Computed values

EuBi3 [P4/mmm]
functional: AM05+U
density of states within about 0.4 eV of the Fermi level: 0.530 states/eV per atom
largest spin moment on one atom: 6.767 μB

hexagonal nickel aluminum germanide Ni7Al2Ge2 [P-6m2]
functional: vdW-DF
density of states within about 0.4 eV of the Fermi level: 0.556 states/eV per atom

tetragonal Ba4HfZrNb2O12 [P4/mmm]
functional: DFT-r2SCAN
density of states within about 0.4 eV of the Fermi level: 0.214 states/eV per atom

monoclinic ZrVTi2Ge2Si6 [C2], in the HfZrTi2Ge2Si6 lattice
functional: DFT (LDA)
remark: doubtful: the average over energy may be far from the value at the Fermi level itself, and can even change the other way
density of states within about 0.4 eV of the Fermi level: 0.361 states/eV per atom

ZrTa2C3 [P-3m1], +2.4% biaxial strain in the (0001) plane
functional: AM05
density of states within about 0.4 eV of the Fermi level: 0.286 states/eV per atom

hexagonal intermetallic YFe3GaBi [P-6m2], +3% uniaxial deformation along [1-100]
functional: DFT-PBEsol
density of states within about 0.4 eV of the Fermi level: 0.678 states/eV per atom
largest spin moment on one atom: 2.129 μB
energy relative to the unstrained cell: 6.259 meV/atom
uniaxial stress, positive in tension: 3.792 GPa

monoclinic zirconium titanium hafnium silicide Zr2Ti2Hf3Si5 [C2], at a pressure of 4.5 GPa
functional: PW91
density of states within about 0.4 eV of the Fermi level: 0.691 states/eV per atom

monoclinic Ta3Nb3C2N4 [Cm], +2% (001) biaxial strain
functional: DFT-r2SCAN
density of states within about 0.4 eV of the Fermi level: 0.326 states/eV per atom

hexagonal intermetallic NbWCo4 [P-6m2], +2.4% [0001]/[1-100] shear strain
functional: DFT-r2SCAN
density of states within about 0.4 eV of the Fermi level: 1.407 states/eV per atom
energy relative to the unstrained cell: 2.063 meV/atom
shear stress: 2.281 GPa

AuInTe2 [P-6m2]
functional: LAK
density of states within about 0.4 eV of the Fermi level: 0.458 states/eV per atom

cubic intermetallic MgIn [Pm-3m]
functional: WC
density of states within about 0.4 eV of the Fermi level: 0.376 states/eV per atom

tetragonal Tl-2201, -1% uniaxial deformation along [001]
functional: DFT-PBEsol
density of states within about 0.4 eV of the Fermi level: 0.123 states/eV per atom
energy relative to the unstrained cell: 0.524 meV/atom

hexagonal intermetallic La5In3 [P63/mcm]
functional: PBE+D3(BJ)
remark: doubtful: it relaxed to a cell whose proportions differ from the given one's by over 8%
density of states within about 0.4 eV of the Fermi level: 1.425 states/eV per atom

monoclinic hafnium zirconium niobium oxide HfZrNb2O8 [Pm], +1.5% [001] uniaxial strain, lateral dimensions fixed
functional: DFT-PBE
remark: doubtful
density of states within about 0.4 eV of the Fermi level: 0.429 states/eV per atom

monoclinic platinum silicide Pt5Si6 [C2/c], at a pressure of 6 GPa
functional: TPSS
density of states within about 0.4 eV of the Fermi level: 0.317 states/eV per atom

Co5Pd [Amm2]
functional: SCAN
density of states within about 0.4 eV of the Fermi level: 0.807 states/eV per atom
spin polarisation near the Fermi level: -68.96 %
largest spin moment on one atom: 1.938 μB

trigonal ordered ZrSe1.5Te0.5 [P-3m1]
functional: DFT (LDA)
density of states within about 0.4 eV of the Fermi level: 0.224 states/eV per atom

hexagonal intermetallic LaCeRu2Sn2 [P-6m2]
functional: DFT-r2SCAN
density of states within about 0.4 eV of the Fermi level: 0.989 states/eV per atom

eta-MgZn2
functional: revTPSS
remark: doubtful
density of states within about 0.4 eV of the Fermi level: 0.268 states/eV per atom

tetragonal intermetallic RuNiAl2 [P4mm], +0.5% uniaxial deformation along [001]
functional: TPSS
density of states within about 0.4 eV of the Fermi level: 0.452 states/eV per atom
energy relative to the unstrained cell: 0.239 meV/atom
uniaxial stress, positive in tension: 1.309 GPa

HfZrTi2Si8 [Amm2], +2% biaxial strain in the (001) plane, other dimensions held
functional: SCAN
density of states within about 0.4 eV of the Fermi level: 0.268 states/eV per atom

monoclinic ordered Ta0.125Nb0.875P [P2/m]
functional: DFT-PBEsol
density of states within about 0.4 eV of the Fermi level: 0.706 states/eV per atom

orthorhombic silver bismuth antimonide Ag5Bi3Sb4 [Pmm2]
functional: DFT (LDA)
density of states within about 0.4 eV of the Fermi level: 0.396 states/eV per atom

rhombohedral ruthenium cobalt nickel silicide RuCo2NiSi8 [R3m]
functional: DFT-r2SCAN
density of states within about 0.4 eV of the Fermi level: 0.291 states/eV per atom

trigonal TaWS2Se2 [P3m1], +0.5% (0001) biaxial strain
functional: DFT (LDA)
density of states within about 0.4 eV of the Fermi level: 0.341 states/eV per atom

monoclinic ScBN2 [Cm]
functional: DFT (LDA)
density of states within about 0.4 eV of the Fermi level: 0.104 states/eV per atom

InGe2TaTe8 [Cm], +1.5% uniaxial strain along [010]
functional: rev-vdW-DF2
density of states within about 0.4 eV of the Fermi level: 0.355 states/eV per atom
energy relative to the unstrained cell: 0.828 meV/atom
uniaxial stress, positive in tension: 0.776 GPa

trigonal MoSTe [P3m1]
functional: DFT (LDA)
density of states within about 0.4 eV of the Fermi level: 0.112 states/eV per atom

MnFe2CoNi8 [C2/m], +2% uniaxial strain along [100], other dimensions held
functional: RPBE
density of states within about 0.4 eV of the Fermi level: 0.831 states/eV per atom
spin polarisation near the Fermi level: -45.79 %
largest spin moment on one atom: 3.204 μB

monoclinic lithium zinc oxide LiZn2O3 [C2/c], -2.4% [010] uniaxial strain, lateral dimensions fixed
functional: DFT-PBEsol
remark: doubtful
density of states within about 0.4 eV of the Fermi level: 0.562 states/eV per atom

hexagonal zirconium aluminum carbide Zr4Al3C6 [P63/mmc], at a pressure of 2.5 GPa
functional: DFT-PBEsol
density of states within about 0.4 eV of the Fermi level: 0.096 states/eV per atom

monoclinic WTaCN [Pm]
functional: DFT-PBEsol
density of states within about 0.4 eV of the Fermi level: 0.284 states/eV per atom